cubic titanium nitride TiN [Fm3̄m, #225], (100) cleavage through a layer of interstitial B, B coverage 2.79 nm⁻², i.e. 1 per 4 surface primitive cells, neutral supercell, 2.12 Å interplanar spacing at the cut, both fracture faces terminated by Ti and N by r²SCAN+rVV10 on r²SCAN geometries (remark: not checked against measurements) → change in work of separation per B solute atom vs. the undoped crystal, without surface relaxation -1.76 eV, maximum traction under rigid separation (estimated at the r2SCAN peak-traction opening) 30.5 GPa, relative shift of the maximum traction from the pure-crystal value, estimated at the opening of maximum traction in r2SCAN -10.2 %